Calculated properties

Task: estimate the r²SCAN result for Al₇Co [Fm-3m, No. 225].
Answer: average volume per atom 15 Å^3/atom

Q: What does PBEsol give for Na₃LiI₄ [I-42m, No. 121]?
A: The average volume per atom is 40 Å^3/atom.

Task: estimate the HSE06 result for PtMn₂Ge [P4/mmm, No. 123] (-1.2% uniaxial strain along [100]).
Answer: average volume per atom 16 Å^3/atom

Task: estimate the SevenNet-l3i5 (machine-learned potential) result for Ti4WRu3 [I4/mmm].
Answer: average volume per atom 15 Å^3/atom

Task: estimate the PBEsol result for AgSeO₃ [P2₁/m, No. 11] (+3% biaxial strain in the (001) plane).
Answer: average volume per atom 13 Å^3/atom

Task: estimate the LDA result for AlCu₂Ni [P4/mmm, No. 123].
Answer: average volume per atom 11 Å^3/atom

Q: What does r²SCAN+D3(BJ)-ATM give for LuNaSb₂O₆ [R3, No. 146]?
A: The average volume per atom is 14 Å^3/atom.

Q: What does r²SCAN give for GeSi2 [P-3m1] (at 1 GPa)?
A: The average volume per atom is 21 Å^3/atom.